First-principles data

| Crystal | Case | Theory | Remark | Initial-state part of the Mo 3d5/2 shift (relative to Mo bonded to O and 4 Cl in gaseous MoOCl4) [eV] |
|---|---|---|---|---|
| bare Ge(100) p(2×2) surface with tilted dimers | Mo atom (bonded to O and 4 Cl) of intact adsorbed MoOCl4, coverage 0.78 per nm² | r²SCAN ΔSCF on r²SCAN+rVV10 geometries | not checked against measurements; at best metastable, as a reacted form is lower; less sure for a transition metal in a compound | -3.01 |